DFT results

At the r2SCAN and HSE06 level, La2Cu(SeO3)4 [P2_1/c] shows a max. polar LO freq. of 849 1/cm.